Calculated properties

With ωB97X-D3(BJ), we obtain for the gas-phase oxidative addition Ir(MeCp) + H2S → IrH(MeCp)(SH) an entropy of the singlet transition state relative to the separated reactants at 298 K and 1 bar of -168.1 J/(mol K) and a zero-point energy correction to the activation enthalpy from separated reactants (singlet pathway) of 5.5 kJ/mol. Calculations on the gas-phase protolysis Ti(N(CH3)2)3Cp + HCOOH → Ti(N(CH3)2)3(HCOO) + CpH with ωB97X-D3(BJ) yield an entropy of the singlet transition state relative to the separated reactants at 298 K and 1 bar of -178.7 J/(mol K) and a zero-point energy correction to the activation enthalpy from separated reactants (singlet pathway) of -12.5 kJ/mol. Calculations on the gas-phase reaction MoCp2 + Si(OH)2(OSiH3)2 → MoH(OSi(OH)(OSiH3)2)Cp2 (second reactant: a molecular model of a geminal silanol; surface modeled: silica) with ωB97X-D3(BJ) yield an entropy of the singlet transition state relative to the separated reactants at 298 K and 1 bar of -224.8 J/(mol K) and a zero-point energy correction to the activation enthalpy from separated reactants (singlet pathway) of 0.7 kJ/mol. Calculations on the gas-phase addition MoO2Br2 + SiH3N(CH3)2 → MoO(N(CH3)2)(SiH3O)Br2 with ωB97X-D3(BJ) yield an entropy of the singlet transition state relative to the separated reactants at 298 K and 1 bar of -209.7 J/(mol K) and a zero-point energy correction to the activation enthalpy from separated reactants (singlet pathway) of 8.7 kJ/mol.